Calculated properties

| Formula | System | Method | Remark | Segregation energy relative to the most stable site in bulk Rh (negative = favourable) [eV] |
|---|---|---|---|---|
| Ti diffusion along the coincidence interface of Rh(111) with Ti-terminated TiN(111) | matched at 16:13 surface cells, rotated by 13.9°, TiN strained by -0.4% and -0.4% | PBEsol | the same calculation in r2SCAN missed its lab check; an idealized interface; metastable, as the host can rebuild around the defect | 0.11 |